Task: estimate the DFT (r2SCAN) result for the (110) surface of Hf₂MoPd intermetallic (Fm3̄m, no. 225) (thickness t = 6.9 Å).
Answer: density of states within about 0.2 eV of the Fermi energy 0.844 states/eV per atom

Q: What does DFT (PBEsol) give for the uranium copper arsenide UCuAs₂ (P4/nmm, no. 129)?
A: The density of states within about 0.2 eV of the Fermi energy is 1.647 states/eV per atom, the spin polarisation in the vicinity of the Fermi level is 81.00 % and the largest atomic spin magnetic moment is 1.835 μB.

Task: estimate the DFT (PBEsol) result for the (100) surface of Sc2Mn2CSi2 (I4/mmm) (5.7 Å film).
Answer: density of states within about 0.2 eV of the Fermi energy 0.773 states/eV per atom, spin polarisation in the vicinity of the Fermi level -20.46 % and largest atomic spin magnetic moment 1.958 μB

Q: What does optPBE-vdW give for MoPt₅Cu₄ intermetallic (P4/mmm, no. 123)?
A: The density of states within about 0.2 eV of the Fermi energy is 0.759 states/eV per atom.

Task: estimate the hybrid DFT (HSE06) result for the (101) surface of Ta5VMo4 (P4/mmm) (9.4 Å film).
Answer: density of states within about 0.2 eV of the Fermi energy 0.639 states/eV per atom

Q: What does r2SCAN+SOC give for the (110) surface of scandium zirconium nitride ScZr₄N₅ (I4/m, no. 87) (thickness t = 5.1 Å)?
A: The density of states within about 0.2 eV of the Fermi energy is 0.326 states/eV per atom.

Task: estimate the hybrid DFT (HSE06) result for the (100) surface of niobium boride Nb₃B₄ (Immm, no. 71) (thickness t = 4.7 Å).
Answer: density of states within about 0.2 eV of the Fermi energy 0.331 states/eV per atom

Task: estimate the hybrid DFT (HSE06) result for a (100)-cut slab of V₂MnPd₈ intermetallic (around 13 Å in thickness, indices relative to the ordered structure's axes, outermost Pd exchanged for Au).
Answer: density of states within about 0.2 eV of the Fermi energy 0.316 states/eV per atom, spin polarisation in the vicinity of the Fermi level 12.90 % and largest atomic spin magnetic moment 4.480 μB

Q: What does DFT (r2SCAN) give for CaYCu2Ge2 (P-3m1)?
A: The density of states within about 0.2 eV of the Fermi energy is 0.471 states/eV per atom.

Task: estimate the DFT (PBEsol) result for the (112̄0) surface of RuPtAl₄ intermetallic (R3̄m, no. 166) (thickness t = 8.3 Å).
Answer: density of states within about 0.2 eV of the Fermi energy 0.388 states/eV per atom

Task: estimate the r2SCAN+D3(BJ) result for the (101̄1) surface of zirconium oxide Zr₃O₂ (R3̄c, no. 167) (thickness t = 11.5 Å).
Answer: density of states within about 0.2 eV of the Fermi energy 0.485 states/eV per atom

Q: What does WC give for the (100) surface of TaRhNiZn intermetallic (I4̄m2, no. 119) (thickness t = 7.7 Å)?
A: The density of states within about 0.2 eV of the Fermi energy is 0.651 states/eV per atom.

Q: What does HSEsol+SOC give for CaIrGaSn intermetallic (Cmc2₁, no. 36)?
A: The density of states within about 0.2 eV of the Fermi energy is 0.376 states/eV per atom.

Task: estimate the BLYP result for the (112̄0) surface of CrMo₂CN₂ (P6̄m2, no. 187) (thickness t = 5.6 Å).
Answer: density of states within about 0.2 eV of the Fermi energy 0.566 states/eV per atom

Task: estimate the DFT (PBEsol) result for the (11-20) surface of Sc2BiTe (R-3m) (6.2 Å film).
Answer: density of states within about 0.2 eV of the Fermi energy 0.597 states/eV per atom

Q: What does r2SCAN+D3(BJ)-ATM give for a (100)-cut slab of Ta₆Nb intermetallic (roughly 10 Å in thickness, a {210} face of the cubic parent, outermost tantalum substituted with hafnium)?
A: The density of states within about 0.2 eV of the Fermi energy is 1.383 states/eV per atom.

Q: What does DFT (r2SCAN) give for the (001) surface of Mn₃Ni₂ intermetallic (P4/mmm, no. 123) (thickness t = 7.6 Å)?
A: The density of states within about 0.2 eV of the Fermi energy is 0.647 states/eV per atom, the spin polarisation in the vicinity of the Fermi level is -46.52 % and the largest atomic spin magnetic moment is 3.760 μB.

Task: estimate the DFT (r2SCAN) result for a (110)-cut slab of MgIr₄ intermetallic (roughly 13 Å in thickness, a {210} face of the cubic parent, outermost iridium substituted with platinum).
Answer: density of states within about 0.2 eV of the Fermi energy 0.920 states/eV per atom

Q: What does DFT (PBEsol) give for the (100) surface of Ni6SnTeSe (I4mm) (5.6 Å film) (remark: doubtful: the cells may differ in a second way, such as a distortion that only some of them made, so their differences needn't come from the stated change)?
A: The density of states within about 0.2 eV of the Fermi energy is 0.750 states/eV per atom.

Q: What does DFT (r2SCAN) give for the (100) surface of BaFeSi3 (I4mm) (12.7 Å film)?
A: The density of states within about 0.2 eV of the Fermi energy is 0.570 states/eV per atom, the spin polarisation in the vicinity of the Fermi level is -36.28 % and the largest atomic spin magnetic moment is 2.611 μB.

Q: What does rev-vdW-DF2 give for the yttrium palladium germanide YPd₂Ge₂ (I4/mmm, no. 139)?
A: The density of states within about 0.2 eV of the Fermi energy is 0.518 states/eV per atom.

Q: What does r2SCAN+SOC give for the (010) surface of MgZrRh (Pnma) (9.4 Å film)?
A: The density of states within about 0.2 eV of the Fermi energy is 0.569 states/eV per atom.

Q: What does DFT (PBEsol) give for the (010) surface of iron antimonide FeSb₂ (Pnnm, no. 58) (thickness t = 16.1 Å)?
A: The density of states within about 0.2 eV of the Fermi energy is 0.699 states/eV per atom and the largest atomic spin magnetic moment is 1.710 μB.

Task: estimate the DFT (r2SCAN) result for the (10-10) surface of LaNiIn (P-62m) (12.8 Å film).
Answer: density of states within about 0.2 eV of the Fermi energy 0.806 states/eV per atom

Task: estimate the DFT (PBEsol) result for the (100) surface of cobalt nickel indium antimonide CoNiInSb (P2₁, no. 4) (thickness t = 4.9 Å).
Answer: density of states within about 0.2 eV of the Fermi energy 1.076 states/eV per atom, spin polarisation in the vicinity of the Fermi level -52.65 % and largest atomic spin magnetic moment 1.126 μB

Task: estimate the DFT (LDA) result for FeRhNi₂ intermetallic (I4/mmm, no. 139).
Answer: density of states within about 0.2 eV of the Fermi energy 1.187 states/eV per atom, avg. Fermi velocity v_F 2.211 10⁵ m/s, spin polarisation in the vicinity of the Fermi level -30.88 % and largest atomic spin magnetic moment 2.717 μB

Task: estimate the TM result for the (100) surface of Ag₈Cu intermetallic (P1̄, no. 2) (thickness t = 9.4 Å).
Answer: density of states within about 0.2 eV of the Fermi energy 0.280 states/eV per atom

Q: What does hybrid DFT (HSE06) give for the (100) surface of Hf₂TiGa₂ intermetallic (P4/mbm, no. 127) (thickness t = 6.9 Å)?
A: The density of states within about 0.2 eV of the Fermi energy is 0.434 states/eV per atom, the spin polarisation in the vicinity of the Fermi level is -18.87 % and the largest atomic spin magnetic moment is 1.237 μB.

Task: estimate the hybrid DFT (HSE06) result for the (100) surface of BaNi₂Ga₂ intermetallic (I4/mmm, no. 139) (thickness t = 4.2 Å) (remark: doubtful).
Answer: density of states within about 0.2 eV of the Fermi energy 0.566 states/eV per atom

Q: What does vdW-DF-C09 give for the (010) surface of tin bismuth selenide Sn₅BiSe₆ (C2/m, no. 12) (thickness t = 12.4 Å)?
A: The density of states within about 0.2 eV of the Fermi energy is 0.310 states/eV per atom.

Q: What does hybrid DFT (HSE06) give for the (11-20) surface of Mn4AuC2As (P-6m2) (5.9 Å film)?
A: The density of states within about 0.2 eV of the Fermi energy is 0.240 states/eV per atom, the spin polarisation in the vicinity of the Fermi level is 13.89 % and the largest atomic spin magnetic moment is 3.783 μB.

Task: estimate the r2SCAN+SOC result for the (100) surface of CaScPt₂Al intermetallic (I4̄m2, no. 119) (thickness t = 12.5 Å).
Answer: density of states within about 0.2 eV of the Fermi energy 0.517 states/eV per atom